Formula, Space group, System, Theory, Remark, Result
Mo3WN4, P-6m2, "+1.6% uniaxial strain along [11-20], other dimensions held", r²SCAN, -, average nearest-neighbor distance 2.165 Å; min. W–1NN distance 2.167 Å; d_max from W to its first coordination shell 2.179 Å
CdLiKSe2, "P3m1, No. 156", at the lattice parameters of KLiCdS2, r²SCAN, -, average nearest-neighbor distance 2.668 Å; average nearest-neighbor distance at the 4-coordinate Se site 2.613 Å
Zn2CaP, "Cm, No. 8", at the lattice parameters of CaAu2P, PBEsol, -, average nearest-neighbor distance 2.557 Å; average nearest-neighbor distance at the 2-coordinate Zn site 2.413 Å
Ga2NiCa, "Cmcm, No. 63", at the lattice parameters of CaZnGa2, r²SCAN, -, average nearest-neighbor distance 2.538 Å; average nearest-neighbor distance at the 9-coordinate Ni site 2.740 Å
zinc telluride, "F-43m, No. 216", shear strain of +3% between the [110] and [001] directions, r²SCAN, -, average nearest-neighbor distance 2.635 Å; min. Zn–1NN distance 2.635 Å; d_max from Zn to its first coordination shell 2.661 Å
Fr2CuAgTiSe4, C222, on the lattice of Fr2CuAgTiTe4, HSE06, -, average nearest-neighbor distance 2.811 Å; average nearest-neighbor distance at the 3-coordinate Se site 2.594 Å
Ti3Ru2Ga, P4/mmm, on the lattice of Ti3Fe2Ga, r²SCAN, -, average nearest-neighbor distance 2.589 Å; average nearest-neighbor distance at the 8-coordinate Ru site 2.574 Å
NiV, "Cmmm, No. 65", at the lattice parameters of VRh, PBEsol, -, average nearest-neighbor distance 2.471 Å; average nearest-neighbor distance at the 13-coordinate Ni site 2.698 Å
monoclinic InSe, C2/m, +1.12% shear strain between [010] and [100], r2SCAN+D3(BJ), -, average nearest-neighbor distance 2.678 Å; min. Se–1NN distance 2.678 Å; d_max from Se to its first coordination shell 2.686 Å
BaGeAs2O8, "C2/m, No. 12", -, r²SCAN, doubtful: two programs disagree under PBEsol, average nearest-neighbor distance 1.787 Å
SrNa2SiTe4, I222, on the lattice of SrAg2SiTe4, r²SCAN, -, average nearest-neighbor distance 2.713 Å; average nearest-neighbor distance at the 5-coordinate Na site 3.121 Å
GaAl2NP2, P3m1, "+1% biaxial strain in the (0001) plane, other dimensions held", HSE06, -, average nearest-neighbor distance 2.161 Å; min. Ga–1NN distance 1.971 Å; d_max from Ga to its first coordination shell 1.971 Å